{"formula": "InGaZnO4 (amorphous)", "case": "O atom (bonded to 2 In and 2 Ga; 2.45 Å from the defect) at interstitial H (charge -1; as H on metal; nearest metals In at 1.8 Å, In at 1.8 Å, Ga at 2.7 Å, Ga at 3.1 Å and In at 3.2 Å)", "xc": "LAK on r2SCAN geometries", "remark": "such values missed their lab check; a learned potential made the glass; usually not the lowest form at this charge", "quadrupole coupling C_Q of ¹⁷O [MHz]": 1.90}